Task: estimate the r²SCAN result for the (001) surface of tetragonal Ni2AuAl (#123) (ISPIN = 1).
Answer: surface energy 1.69 J/m²

Q: What does r²SCAN give for the neutral point defect V_N in cubic Eu3InN (#221)?
A: The ΔM_tot per vacancy is 1.31 μ_B.